[r2SCAN+rVV10 shifted to the HSE06 gap] FrTiPo2 [C2/c, no. 15]: long-wavelength index of refraction = 2.46, electronic contribution to the dielectric constant = 6.06, 589 nm refractive index = 3.00, zero-frequency electronic birefringence Δn(0) = 0.380, refractive-index anisotropy at 589 nm = 1.166, direct absorption edge (α = 1 μm⁻¹) = 2.01 eV